monoclinic Sc$_2$W$_2$C$_3$(001) surface in C2/m, film thickness 10.3 Å by DFT-HSE06 → calculated band gap 0.00 eV